Computed values

BaMo2O5(SeO3)2 (space group Cmc21, orthorhombic)
functional: DFT-HSE06
optical dielectric constant: 3.49
refractive index: 1.87
birefringence: 0.156
reflectivity below the band gap: 0.092
electronic polarizability: 26.9 Å³ per formula unit